Simulation summary

[r²SCAN] Ni2MnTe3 (C2/m): resistivity times mean free path along worst axis = 42.7 ×10⁻¹⁶ Ω m², spin polarisation of current = 21 %
[r²SCAN] Zr3S (Cmcm): resistivity times mean free path along worst axis = 28.5 ×10⁻¹⁶ Ω m²